DFT results

RPBE run on triclinic InSn2Ge4Te8 in P-1, no. 2, (111) face finished: adsorption energy of whole H2O in RPBE = -0.09 eV